{"formula": "ordered W0.5Mo0.5SiC2", "sg": "P3m1", "xc": "hybrid DFT (HSE06)", "energy of formation [eV per atom]": 0.23}
{"formula": "Co3Ag2Ru3", "sg": "P3m1", "xc": "DFT (r2SCAN)", "remark": "not the ground state", "energy of formation [eV per atom]": 0.29}
{"formula": "InB3AsBi3", "sg": "Amm2", "xc": "LAK", "remark": "doubtful: it includes the strain energy of another functional's geometry", "energy of formation [eV per atom]": 0.65}
{"formula": "CrCu2ScN", "sg": "P4/mmm", "xc": "PET-OMat-S (machine-learned potential)", "energy of formation [eV per atom]": 0.08}
{"formula": "InGeTe2", "sg": "R-3m", "xc": "hybrid DFT (HSE06)", "energy of formation [eV per atom]": -0.17}
{"formula": "ScFClI", "sg": "R3m", "xc": "HSE06+D3(BJ)", "energy of formation [eV per atom]": -2.64}
{"formula": "MgAl2ZrO6", "sg": "P-3m1", "xc": "DFT (r2SCAN)", "energy of formation [eV per atom]": -3.21}
{"formula": "ordered Mg0.25Cd0.5Zn0.25Se", "sg": "P3m1", "xc": "OFR2", "remark": "doubtful: it includes the strain energy of another functional's geometry", "energy of formation [eV per atom]": -0.83}
{"formula": "MoCu4Al3", "sg": "P4/mmm", "xc": "DFT (LDA)", "energy of formation [eV per atom]": -0.09}
{"formula": "BaAuSn3", "sg": "I4mm", "xc": "WC", "energy of formation [eV per atom]": -0.59}
{"formula": "InGa3NAs3", "sg": "Pm", "xc": "DFT (r2SCAN)", "energy of formation [eV per atom]": -0.28}
{"formula": "LaPtGe2Al", "sg": "I4mm", "xc": "AM05", "energy of formation [eV per atom]": -0.82}
{"formula": "LaYCu2O4", "sg": "P-3m1", "xc": "DFT (PBEsol)", "energy of formation [eV per atom]": -2.37}
{"formula": "zirconium monosilicide (ZrSi)", "sg": "Fm-3m", "xc": "DFT (LDA)", "energy of formation [eV per atom]": -0.76, "expt.": "ZrSi (FeB type, Pnma): formation enthalpy = -37 kcal/mol, or -0.802 eV/atom (298 K)"}
{"formula": "HgCd2S2Se", "sg": "Imm2", "xc": "DFT (LDA)", "energy of formation [eV per atom]": -0.51}
{"formula": "InB2AsSb2", "sg": "P3m1", "xc": "DFT (r2SCAN)", "energy of formation [eV per atom]": 0.25}
{"formula": "K2PbGeBr6", "sg": "R3", "xc": "DFT (PBEsol)", "energy of formation [eV per atom]": -1.27}
{"formula": "YNb3Al8", "sg": "R3m", "xc": "hybrid DFT (HSE06)", "energy of formation [eV per atom]": -0.37}
{"formula": "TiNiCuAl", "sg": "F-43m", "xc": "DFT (PBEsol)", "energy of formation [eV per atom]": -0.50}
{"formula": "PtNi2Co3", "sg": "P4/mmm", "xc": "BEEF-vdW", "energy of formation [eV per atom]": 0.02}
{"formula": "HfNbMo2C4", "sg": "Pmm2", "xc": "PET-OMAD-S (machine-learned potential)", "energy of formation [eV per atom]": -0.37}
{"formula": "Rb2HfBrI5", "sg": "I4mm", "xc": "AM05", "remark": "doubtful: it includes the strain energy of another functional's geometry", "energy of formation [eV per atom]": -1.34}
{"formula": "VNbN2", "sg": "Pmm2", "xc": "DFT (PBEsol)", "energy of formation [eV per atom]": -1.28}
{"formula": "BaLaTe2", "sg": "R-3m", "xc": "hybrid DFT (HSE06)", "remark": "doubtful: it includes the strain energy of another functional's geometry", "energy of formation [eV per atom]": -1.90}
{"formula": "ZrMnPt", "sg": "P4/nmm", "xc": "hybrid DFT (HSE06)", "remark": "not the ground state", "energy of formation [eV per atom]": -0.68}
{"formula": "Ge2TeSe4S2", "sg": "C2", "xc": "hybrid DFT (HSE06)", "remark": "doubtful: it includes the strain energy of another functional's geometry", "energy of formation [eV per atom]": -0.06}
{"formula": "TeSe3O8", "sg": "C2", "xc": "DFT (r2SCAN)", "energy of formation [eV per atom]": -0.76}
{"formula": "CsLaTeSe", "sg": "R3m", "xc": "PET-MAD-S 1.6 (machine-learned potential)", "energy of formation [eV per atom]": -1.95}
{"formula": "ordered GaTe0.5Se0.5", "sg": "P4mm", "xc": "DFT (r2SCAN)", "energy of formation [eV per atom]": -0.31}
{"formula": "ordered Hg0.75Zn0.25Se", "sg": "I-42m", "xc": "optB88-vdW", "energy of formation [eV per atom]": -0.26}
{"formula": "Sn3Zn3Te5Se", "sg": "Cm", "xc": "vdW-DF2", "energy of formation [eV per atom]": -0.35}
{"formula": "ordered Ca3Mg0.5Cd1.5In0.5Ga0.5", "sg": "I4mm", "xc": "N12", "energy of formation [eV per atom]": -0.26}